We ran r2SCAN+rVV10 on tetragonal P42/nmc HfO2 with Si and Sn substituting 3.12% and 3.12% of the cations, respectively (stress-free, one quasi-random Hf30SiSnO64 cell) (remark: the tetragonal cell is distorted, and is tetragonal only on average) and found that its effective coordination of Si atoms is 4.0, its mean Si bond length is 1.664 Å, its effective coordination of Hf atoms is 6.6, its mean Hf bond length is 2.129 Å, its effective coordination of Sn atoms is 5.8 and its mean Sn bond length is 2.070 Å. We ran r2SCAN+rVV10 on the 8-formula-unit anatase TiO2 supercell with 1 Si substituted for Ti ((101) film at 0% biaxial strain, space group P-42m) (remark: not checked against measurements) and found that its Si-site ECoN is 6, its maximum Si displacement from the ideal position is 0.00 Å and its maximum O displacement from the ideal position is 0.19 Å.